Computed values

r²SCAN run on Y₅ON₄ in Immm, no. 71 finished: states at the Fermi level per eV per atom of its element (Y 4d) = 0.23, states at the Fermi level per eV per atom of its element (O 2p) = 0.022, states at the Fermi level per eV per atom of its element (N 2p) = 0.038
r2SCAN+SOC run on C₁₄H₂₁N₃OS in P1̄, no. 2 finished: valence spin splitting = 0.00 meV, valence spin splitting coefficient α = 0.00 eV Å, conduction spin splitting = 0.00 meV, conduction spin splitting coefficient α = 0.00 eV Å
r2SCAN+U+rVV10 run on C₂H₉FeNO₇P₂ in P1̄, no. 2 finished: bulk over shear modulus = 1.95, longitudinal sound speed = 5.29 km/s, transverse sound speed = 2.92 km/s, mean sound speed = 3.26 km/s, Debye temperature = 468 K, minimum lattice thermal conductivity = 1.4 W/(m K)
r2SCAN+U run on K₂Co(NO₂)₂Cl₂ in P1̄, no. 2 finished: quadrupole coupling size (Co) = 103 MHz, highest NQR line (Co) = 19.9 MHz, field gradient Vzz (N) = -10.3 ×10²¹ V/m², field gradient's asymmetry (N) = 0.29, quadrupole coupling size (N) = 5.09 MHz, highest NQR line (N) = 4.19 MHz
r2SCAN+rVV10 run on Sr₄BiSbO in I4mm, no. 107 finished: bulk over shear modulus = 1.46, longitudinal sound speed = 3.85 km/s, transverse sound speed = 2.30 km/s, mean sound speed = 2.55 km/s, Debye temperature = 242 K, minimum lattice thermal conductivity = 0.48 W/(m K)
r2SCAN+rVV10 run on C₁₂H₁₂BF₂N₃O in P1̄, no. 2 finished: elastic constant (C24) = 1.5 GPa, elastic constant (C25) = 0.2 GPa, elastic constant (C26) = -0.5 GPa, elastic constant (C34) = -0.1 GPa, elastic constant (C35) = -1.2 GPa, elastic constant (C36) = 0.8 GPa
r²SCAN run on SrFe4Sb12 in Im-3 finished: highest NQR line (Sb) = 67.3 MHz
r²SCAN run on Ca2MgAu3Al4 in P-4m2 finished: wavelength (dip in reflectance) = 470 nm, reflectance (dip in reflectance) = 43 %
r²SCAN run on ZnCo₄S₈ in F4̄3m, no. 216 finished: energy of formation = -0.5 eV per atom
r2SCAN+U run on CrZrF₆ in I4/mmm, no. 139 finished: mean Bader charge (Cr) = 1.67 e, mean Bader charge (Zr) = 2.90 e, mean Bader charge (F) = -0.76 e
HSE06 run on Ac₂ScMoO₆ in P2₁/c, no. 14 finished: calculated least direct gap = 3.01 eV
r²SCAN run on Sc4TiPt5 in P4/mmm finished: reflectance (450 nm) = 19 %, reflectance (550 nm) = 51 %, reflectance (633 nm) = 63 %, reflectance (650 nm) = 64 %